DFT results

Q: What does HSE give for an O vacancy with 2 N in place of 2 O beside it near the interface of amorphous HfO2 on amorphous InGa3Zn2O8 (0.7 Å into the amorphous InGa3Zn2O8 from interface 1) (remark: one site in one model; one charge is only metastable; the glass itself may hold the carrier; involves a charge at which two N have bonded as N2 or its anion; the defect moves or rebonds away from this site; includes a wider rearrangement of the stack; this method missed its lab check)?
A: The ε(+5/+4) − E_VBM, a-InGa₃Zn₂O₈ is 3.00 eV and the ε(+4/+3) − E_VBM, a-InGa₃Zn₂O₈ is 3.13 eV.

Q: What does r²SCAN give for V_O–N complex near the a-Al₂O₃/a-InGa₃Zn₂O₈ interface (0.3 Å into the amorphous InGa3Zn2O8 from interface 1) (remark: one site in one model; one charge is only metastable; the glass itself may hold the carrier; the passivant doesn't stay bonded at the defect; a nearby site is lower; a lower state of another sort isn't counted; includes a wider rearrangement of the stack; an unsure charge correction; its depth differs with its charge; the same calculation in HSE06 missed its lab check)?
A: The ε(+5/+4) − E_VBM, a-InGa₃Zn₂O₈ is -0.17 eV.